| Compound | System | Theory | r_min(Cl–Ir) measured from the solute [Å] | QTAIM charge of the Cl solute [e] | Voronoi polyhedral volume of the Cl solute atom [Å^3] |
|---|---|---|---|---|---|
| Ir (fcc) sigma-3 (111)[11̄0] symmetric tilt grain boundary containing Cl | preferred segregation site, areal solute density 1/0.77 nm⁻² | r²SCAN | 2.33 | -0.33 | 14.7 |